Sr2TiGeO6 (Fm-3m, no. 225) was studied in DFT-r2SCAN, where its n-type DOS effective mass equals 8.3 mₑ, its effective conduction band density of states (300 K) equals 6e+20 cm⁻³, its ΔE to next CB equals 0.00 eV, its hole eff. mass equals 1.8 mₑ, its hole DOS mass mdh equals 5.0 mₑ and its effective valence band density of states (300 K) equals 2.8e+20 cm⁻³. C12H16FNO4 (P-1, no. 2) was studied in r²SCAN+rVV10, where its n-type DOS effective mass equals 8.9 mₑ, its effective conduction band density of states (300 K) equals 6.7e+20 cm⁻³, its ΔE to next CB equals 0.15 eV, its hole eff. mass equals 8.1 mₑ, its hole DOS mass mdh equals 7.5 mₑ and its effective valence band density of states (300 K) equals 5.2e+20 cm⁻³. Within r²SCAN+U, NiMn2Fe3(PO4)6 (P1) is found to have an n-type DOS effective mass of 2.4 mₑ, an effective conduction band density of states (300 K) of 9.2e+19 cm⁻³, an energy distance to the next-lowest conduction band with the same spin orientation of 0.56 eV, a spin splitting between the conduction band edges of 2.32 eV, a hole eff. mass of 5.6 mₑ and a hole DOS mass mdh of 4.4 mₑ. Sr2YbAsCl3 (P4/mmm, no. 123) was studied in r²SCAN+rVV10, where its n-type DOS effective mass equals 0.89 mₑ, its effective conduction band density of states (300 K) equals 2.1e+19 cm⁻³, its ΔE to next CB equals 0.00 eV, its hole eff. mass equals 18 mₑ, its hole DOS mass mdh equals 18 mₑ and its effective valence band density of states (300 K) equals 1.9e+21 cm⁻³. Within DFT-r2SCAN, KLi2AsO4 (I-42m, no. 121) is found to have an n-type DOS effective mass of 0.55 mₑ, an effective conduction band density of states (300 K) of 1e+19 cm⁻³, a ΔE to next CB of 3.37 eV, a hole eff. mass of 5.0 mₑ, a hole DOS mass mdh of 13 mₑ and an effective valence band density of states (300 K) of 1.2e+21 cm⁻³. Within r²SCAN+U+rVV10, CsNaMnBr4 (cesium sodium manganese bromide) (P21/m, no. 11) is found to have an n-type DOS effective mass of 0.42 mₑ, an effective conduction band density of states (300 K) of 6.9e+18 cm⁻³, an energy distance to the next-lowest conduction band with the same spin orientation of 0.23 eV, a hole eff. mass of 1.7 mₑ, a hole DOS mass mdh of 6.1 mₑ and an effective valence band density of states (300 K) of 3.8e+20 cm⁻³. C26H38N2 (P-1) was studied in r²SCAN+rVV10, where its n-type DOS effective mass equals 6.1 mₑ, its effective conduction band density of states (300 K) equals 3.8e+20 cm⁻³, its ΔE to next CB equals 0.00 eV, its hole eff. mass equals 37 mₑ, its hole DOS mass mdh equals 15 mₑ and its effective valence band density of states (300 K) equals 1.4e+21 cm⁻³. Within DFT-r2SCAN, EuAsO2Br (P21/m, no. 11) is found to have an n-type DOS effective mass of 2.9 mₑ, an effective conduction band density of states (300 K) of 1.2e+20 cm⁻³, an energy distance to the next-lowest conduction band with the same spin orientation of 0.36 eV, a spin splitting between the conduction band edges of 0.05 eV, a hole DOS mass mdh of 29 mₑ and an effective valence band density of states (300 K) of 3.9e+21 cm⁻³. Within r²SCAN+rVV10, Ba4TiAs4 (P-43n) is found to have an n-type DOS effective mass of 1.9 mₑ, an effective conduction band density of states (300 K) of 6.8e+19 cm⁻³, a ΔE to next CB of 0.00 eV, a hole eff. mass of 1.6 mₑ, a hole DOS mass mdh of 3.6 mₑ and an effective valence band density of states (300 K) of 1.7e+20 cm⁻³. brannerite-type MnV2O6 (C2/m) was studied in r²SCAN+U, where its n-type DOS effective mass equals 4.0 mₑ, its effective conduction band density of states (300 K) equals 2e+20 cm⁻³, its energy distance to the next-lowest conduction band with the same spin orientation equals 0.10 eV, its spin splitting between the conduction band edges equals 0.19 eV, its hole eff. mass equals 1.5 mₑ and its hole DOS mass mdh equals 1.4 mₑ. Within DFT-r2SCAN, K2SrNp2O7 (I4/mmm) is found to have an n-type DOS effective mass of 5.4 mₑ, an effective conduction band density of states (300 K) of 3.1e+20 cm⁻³, an energy distance to the next-lowest conduction band with the same spin orientation of 0.00 eV, a hole eff. mass of 2.9 mₑ, a hole DOS mass mdh of 3.6 mₑ and an effective valence band density of states (300 K) of 1.7e+20 cm⁻³. KCdCl3 (Pnma) was studied in r²SCAN+rVV10, where its n-type DOS effective mass equals 0.44 mₑ, its effective conduction band density of states (300 K) equals 7.2e+18 cm⁻³, its ΔE to next CB equals 0.51 eV, its hole eff. mass equals 2.9 mₑ, its hole DOS mass mdh equals 7.8 mₑ and its effective valence band density of states (300 K) equals 5.5e+20 cm⁻³. Within r²SCAN+rVV10, Ga2TeSeS (Cc, no. 9) is found to have an n-type DOS effective mass of 0.24 mₑ, an effective conduction band density of states (300 K) of 2.9e+18 cm⁻³, a ΔE to next CB of 0.09 eV, a hole eff. mass of 1.2 mₑ, a hole DOS mass mdh of 1.5 mₑ and an effective valence band density of states (300 K) of 4.4e+19 cm⁻³. Within r²SCAN+rVV10, C11H24N2O4 (P1) is found to have an n-type DOS effective mass of 9.6 mₑ, an effective conduction band density of states (300 K) of 7.5e+20 cm⁻³, a ΔE to next CB of 0.12 eV, a hole eff. mass of 5.1 mₑ, a hole DOS mass mdh of 11 mₑ and an effective valence band density of states (300 K) of 9.2e+20 cm⁻³. ZnMnSe2 (zinc manganese selenide) (R3m, no. 160) was studied in DFT-r2SCAN, where its n-type DOS effective mass equals 0.20 mₑ, its effective conduction band density of states (300 K) equals 2.2e+18 cm⁻³, its energy distance to the next-lowest conduction band with the same spin orientation equals 0.33 eV, its hole eff. mass equals 0.82 mₑ, its hole DOS mass mdh equals 1.6 mₑ and its effective valence band density of states (300 K) equals 4.9e+19 cm⁻³. Within r²SCAN+rVV10, K2AcNpSe4 (potassium actinium neptunium selenide) (P2/m, no. 10) is found to have an n-type DOS effective mass of 0.94 mₑ, an effective conduction band density of states (300 K) of 2.3e+19 cm⁻³, an energy distance to the next-lowest conduction band with the same spin orientation of 0.08 eV, a hole eff. mass of 0.95 mₑ, a hole DOS mass mdh of 3.4 mₑ and an effective valence band density of states (300 K) of 1.5e+20 cm⁻³. Na6(PF6)F6 (P-1, no. 2) was studied in DFT-r2SCAN, where its n-type DOS effective mass equals 26 mₑ, its effective conduction band density of states (300 K) equals 3.3e+21 cm⁻³, its hole DOS mass mdh equals 28 mₑ, its effective valence band density of states (300 K) equals 3.7e+21 cm⁻³ and its E(VB) − E(VB−1) in the spin channel of the valence-band maximum equals 0.00 eV. strontium ye'elimite (Sr4Al6O12(SO4)) (I-43m, no. 217) was studied in DFT-r2SCAN, where its n-type DOS effective mass equals 0.51 mₑ, its effective conduction band density of states (300 K) equals 9e+18 cm⁻³, its ΔE to next CB equals 2.04 eV, its hole eff. mass equals 2.1 mₑ, its hole DOS mass mdh equals 2.0 mₑ and its effective valence band density of states (300 K) equals 7e+19 cm⁻³. Pu2Br2F3 (C2/m, no. 12) was studied in DFT-r2SCAN, where its n-type DOS effective mass equals 20 mₑ, its effective conduction band density of states (300 K) equals 2.3e+21 cm⁻³, its energy distance to the next-lowest conduction band with the same spin orientation equals 0.00 eV, its hole eff. mass equals 17 mₑ, its hole DOS mass mdh equals 16 mₑ and its effective valence band density of states (300 K) equals 1.6e+21 cm⁻³. SrLaAgS3 (strontium lanthanum silver sulfide) (P21/m, no. 11) was studied in r²SCAN+rVV10, where its n-type DOS effective mass equals 1.3 mₑ, its effective conduction band density of states (300 K) equals 3.6e+19 cm⁻³, its ΔE to next CB equals 0.00 eV, its hole eff. mass equals 0.96 mₑ, its hole DOS mass mdh equals 1.4 mₑ and its effective valence band density of states (300 K) equals 4.3e+19 cm⁻³. LaAgSn2Se4 (lanthanum silver tin selenide) (P2/m, no. 10) was studied in r²SCAN+rVV10, where its n-type DOS effective mass equals 0.41 mₑ, its effective conduction band density of states (300 K) equals 6.7e+18 cm⁻³, its ΔE to next CB equals 0.28 eV, its hole eff. mass equals 0.36 mₑ, its hole DOS mass mdh equals 1.3 mₑ and its effective valence band density of states (300 K) equals 3.7e+19 cm⁻³. Within DFT-r2SCAN, Cs3HgF6 (cesium mercury fluoride) (P21/c, no. 14) is found to have an n-type DOS effective mass of 26 mₑ, an effective conduction band density of states (300 K) of 3.2e+21 cm⁻³, an energy distance to the next-lowest conduction band with the same spin orientation of 0.00 eV, a hole eff. mass of 9.9 mₑ, a hole DOS mass mdh of 10 mₑ and an effective valence band density of states (300 K) of 8.3e+20 cm⁻³. Li2AcPuO6 (R-3) was studied in DFT-r2SCAN, where its n-type DOS effective mass equals 8.1 mₑ, its effective conduction band density of states (300 K) equals 5.8e+20 cm⁻³, its energy distance to the next-lowest conduction band with the same spin orientation equals 0.01 eV, its hole eff. mass equals 8.3 mₑ, its hole DOS mass mdh equals 18 mₑ and its effective valence band density of states (300 K) equals 2e+21 cm⁻³. Within r²SCAN+rVV10, CsCl-type KCl is found to have an n-type DOS effective mass of 0.40 mₑ, an effective conduction band density of states (300 K) of 6.3e+18 cm⁻³, a ΔE to next CB of 1.05 eV, a hole eff. mass of 1.5 mₑ, a hole DOS mass mdh of 4.8 mₑ and an effective valence band density of states (300 K) of 2.6e+20 cm⁻³.